Simulation summary

| Formula | Case | Theory | Remark | Result |
|---|---|---|---|---|
| Cl dissociation step SiCl2OC(CH3)(CHC(CH3)(O))(ad) → SiClOC(CH3)(CHC(CH3)(O))(ad) + Cl(ad) on the Si-terminated PtSi(011) slab (bulk cell with b < a < c) | - | r²SCAN+rVV10//rev-vdW-DF2 | not checked against measurements | reaction energy relative to isolated adsorbed species, without coadsorbate interactions -0.44 eV |
| clean Mo(110) | reaction InMe3 → InMe2* + Me* (InMe3 = trimethylindium) at a full inhibitor layer of (dimethylamino)trimethylsilane (bound by SiMe3(NMe2) → SiC5H14N* + ½ H2; 2.0 per nm²), in-plane cell area 1.54 nm² | rev-vdW-DF2//r²SCAN+rVV10 | not checked against measurements; other bonds change too; the inhibitors move aside, over an unknown barrier | reaction energy from the separated reactants to the adsorbed products -1.80 eV |
| Ti(0001) with 0.8 I per nm² on its terrace | etch step *TiI + *I → TiI2(g) (the Ti is an adatom, and takes I from the terrace), 1.19 nm² cell | RPBE//r²SCAN+rVV10 | not checked against measurements; its electronic state is in doubt; r2SCAN+rVV10's magnetism here may be an artefact; the open-shell product is less sure | energy of reaction with the products at infinite separation 4.00 eV; E_des of the gaseous product 4.01 eV |
| elementary step SiH2CH3* → CH3* + SiH2* over the Si termination of C49-TiSi2(021) indexed with a < c < b | - | RPBE//rev-vdW-DF2 | not checked against measurements | reaction energy relative to isolated adsorbed species, without coadsorbate interactions 0.20 eV |
| methylated amorphous SiO2 with 2.8 Si-CH3/nm² and 1.4 OH/nm² (model of SiOCH) | reaction FC6H4NH2 → C6H5FN* + H* (by N-H scission, opening one of the surface's Si-O bonds), in-plane cell area 1.45 nm² | rev-vdW-DF2//r²SCAN+rVV10 | not checked against measurements; one patch of a glass that a learned potential made; the slab may have a lower form | reaction energy from the separated reactants to the adsorbed products -0.34 eV |
| Si(110):H with one Si–H bond per top-layer atom | reaction Si-H* + BuSH → Si-SBu* + H2 (BuSH = butanethiol), in-plane cell area 1.25 nm² | rev-vdW-DF2//r²SCAN+rVV10 | not checked against measurements | reaction energy from the separated reactants to the adsorbed products -0.78 eV; overall energy change of reaction from isolated reactants to isolated products -0.73 eV; by-product desorption energy 0.05 eV |
| the reaction RuCp2* → Ru(cyclo[CCHCHCHCH])(Cp)* + H* on Al-terminated RuAl(100) | - | RPBE//rev-vdW-DF2 | this method puts whole depositions too far uphill | reaction energy relative to isolated adsorbed species, without coadsorbate interactions -0.80 eV |
| cyclo[CH2CH2CH2CH2CH2CH2CH2CH]* → cyclo[CH2CH2CH2CH2CH2CH2CHCH]* + H* on Ir(111) | - | RPBE//rev-vdW-DF2 | not checked against measurements | reaction energy relative to isolated adsorbed species, without coadsorbate interactions -0.42 eV |
| otherwise H-covered 4H-SiC(11-20) | reaction SiCl2(g) → SiCl2* (addition to dangling bonds; the Si atom bridges the two sites) at two bonded surface atoms (bare Si and bare C), 1.07 nm² cell | rev-vdW-DF2//r²SCAN+rVV10 | not checked against measurements | energy of the product relative to the separated reactants -1.87 eV |
| amorphous TiO2 network | reaction Ti-O + H2O → Ti-OH + H-O of one molecule with one Ti-O bond, a single typical 2.02 Å bond between the attacked Ti (bound to 6 O) and the leaving O (bound to 3 Ti, angles to the bond 101° and 138°) | rev-vdW-DF2 on r²SCAN+rVV10 geometries | the same calculation in r2SCAN+rVV10 missed its lab check on reaction energies; a learned potential made the glass; other bonds change too; the search is unsure in glasses with a metal; the attacked bond doesn't fully break | ΔE_rxn (vs. free molecule + empty glass, negative = favourable) 0.81 eV |
| clean Cu(100) | reaction BuSH → SBu* + H* (by S-H scission; BuSH = butanethiol), in-plane cell area 1.01 nm² | r²SCAN+rVV10 | not checked against measurements | energy change from isolated reactants to adsorbed products, surface annealed -2.46 eV |
| PH2(a) → PH(a) + H(a) on NiSi(111)-Ni/Si | - | optB88-vdW//rev-vdW-DF2 | not checked against measurements | reaction energy relative to isolated adsorbed species, without coadsorbate interactions -0.46 eV |
| the reaction Ti(CH3CH(CH3)OH)(CH3CH(CH3)O)(NH2)* → Ti(CH3CH(CH3)O)(NH2)* + CH3CH(CH3)OH* on N/Ti-terminated TiN(100) | - | RPBE//rev-vdW-DF2 | this method puts whole depositions too far uphill | reaction energy relative to isolated adsorbed species, without coadsorbate interactions 0.07 eV |
| the reaction Al(Me-amd)(C2H5)2* → Al(Me-amd)(C2H5)* + C2H5* on Al-terminated θ-CuAl2(001) | Me-amd: N,N'-dimethylacetamidinate | optB88-vdW//rev-vdW-DF2 | this method puts whole depositions too far uphill | reaction energy relative to isolated adsorbed species, without coadsorbate interactions -0.23 eV |
| decomposition of surface-bound Ru(CH2CHCHCH2) to surface-bound Ru(CH2CHCHCH) and hydrogen adatom on Ru(0001) | - | RPBE//rev-vdW-DF2 | this method puts whole depositions too far uphill | reaction energy relative to isolated adsorbed species, without coadsorbate interactions -0.12 eV |
| formation of 2 NH2* from N2H4* on Rh(111) at a precoverage of 2.0 CH2CHCH2 nm⁻² | slab cell with a surface area of 1.01 nm² | optB88-vdW//rev-vdW-DF2 | not checked against measurements | reaction energy relative to isolated adsorbed species, without coadsorbate interactions -1.45 eV |
| clean Pt(111) | reaction MoO2Br2 → MoO2Br* + Br*, in-plane cell area 1.07 nm² | rev-vdW-DF2//r²SCAN+rVV10 | not checked against measurements; its electronic state is in doubt | reaction energy from the separated reactants to the adsorbed products -1.87 eV |
| the reaction CH3CHCH3* → CH3CCH3* + H* on W(110) | - | RPBE//rev-vdW-DF2 | not checked against measurements | reaction energy relative to isolated adsorbed species, without coadsorbate interactions -0.28 eV |
| *CH2CH → *CH2 + *CH on the Al-terminated (110) facet of Al3Ti | - | RPBE//rev-vdW-DF2 | not checked against measurements | reaction energy relative to isolated adsorbed species, without coadsorbate interactions -0.02 eV |
| the reaction Ta(CH3C(CH2)(CH3)N)* → Ta* + CH3C(CH2)(CH3)N* on N-terminated ε-TaN(10-11) | - | rev-vdW-DF2 | this method puts whole depositions too far uphill | reaction energy relative to isolated adsorbed species, without coadsorbate interactions 0.75 eV |
| clean AlN(10-10) surface | etch step *NH2 + *NH → *N + NH3(g) (NH3 forming from NH2 and a neighbouring NH; once the site has reacted with 3 HCl), 0.93 nm² slab cell | ωB97M-V//r²SCAN+rVV10 | not checked against measurements; other bonds change too; the initial surface may have a lower form | ΔE to separated products, best site found 3.50 eV |
| SiH3CH3* decomposition to CH3* + SiH3* on an Ni-terminated δ-Ni2Si(100) slab with axes labelled so that b < a < c | - | rev-vdW-DF2 | not checked against measurements | reaction energy relative to isolated adsorbed species, without coadsorbate interactions -0.04 eV |
| decomposition of surface-bound CH3CH2O to surface-bound CH3CHO and hydrogen adatom on Co(0001) | - | r²SCAN+rVV10//rev-vdW-DF2 | not checked against measurements | reaction energy relative to isolated adsorbed species, without coadsorbate interactions 0.35 eV |
| amorphous MoO3 slab with a surface OH density of 4.1 per nm², modeling the native oxide on molybdenum | reaction C3H9OSi* + H* → C3H10OSi at a full inhibitor layer of (dimethylamino)trimethylsilane (bound by SiMe3(NMe2) + H* → SiC3H9* + C2H7N; 2.7 per nm²), in-plane cell area 1.46 nm² | HSE06-D3(BJ)//r²SCAN+rVV10 | r2SCAN+rVV10 missed its lab check on layers' densities and losses; one patch of a glass that a learned potential made | ΔE_rxn to the adsorbed products 0.25 eV; E_rxn, separated final state 0.83 eV; by-product desorption energy 0.58 eV |
| monoclinic ZrO2(-111), hydroxylated (4.5 bridging OH per nm²) | reaction HfCl4 → HfCl3* + Cl*, in-plane cell area 1.33 nm² | ωB97M-V//r²SCAN+rVV10 | not checked against measurements; the product is barely a minimum | reaction energy from the separated reactants to the adsorbed products -2.31 eV |
| H-terminated Ge(001)-(2×1) | reaction H* + H* → H2(g) (recombinative desorption; both atoms leave one Ge atom) with both atoms from the first of two neighbouring top atoms that aren't dimerised (GeH-H and GeH-H), in-plane supercell area 2.56 nm² | r²SCAN+rVV10 | not checked against measurements | E_rxn to fully separated products 0.91 eV; ΔE_rxn (adsorbed products, before desorption) 1.02 eV |
| elementary step CHNH* + * → HCN* + H* on NiSi2(111) with Si termination | - | r²SCAN+rVV10//rev-vdW-DF2 | not checked against measurements | reaction energy relative to isolated adsorbed species, without coadsorbate interactions 0.39 eV |
| formation of Mo(NH)Cl* and Cl* from Mo(NH)Cl2* on the Mo/N-terminated β-Mo2N(001) slab | - | rev-vdW-DF2 | this method puts whole depositions too far uphill | reaction energy relative to isolated adsorbed species, without coadsorbate interactions -0.38 eV |
| the reaction CH3OH* → CH3O* + H* on Si-terminated hexagonal MoSi2(10-11) | - | r²SCAN+rVV10//rev-vdW-DF2 | not checked against measurements | reaction energy relative to isolated adsorbed species, without coadsorbate interactions -1.35 eV |
| reaction Hf(N(CH3)2)2(NH)* → Hf(N(CH3)2)(NH)* + N(CH3)2* on Hf/N-terminated HfN(100) | - | rev-vdW-DF2 | this method puts whole depositions too far uphill; the program warned about an electronic state | reaction energy relative to isolated adsorbed species, without coadsorbate interactions 0.52 eV |
| reaction AlH(EtCp)* → Al(EtCp)* + H* on Al/Ir-terminated IrAl(110) | - | optB88-vdW//rev-vdW-DF2 | this method puts whole depositions too far uphill | reaction energy relative to isolated adsorbed species, without coadsorbate interactions -0.67 eV |
| amorphous InGaZnO4 with 6.9 OH/nm² | reaction [C4H9S]* + MoO2Cl2 → Cl* + [C4H9S]MoO2Cl at a full inhibitor layer of butanethiol (bound by BuSH + OH* → C4H9S* + H2O; 5.2 per nm²), in-plane cell area 1.16 nm² | HSE06-D3(BJ)//r²SCAN+rVV10 | not checked against measurements; one patch of a glass that a learned potential made; the slab has a lower form | reaction energy from the separated reactants to the adsorbed products -0.81 eV; overall energy change of reaction from isolated reactants to isolated products 0.17 eV |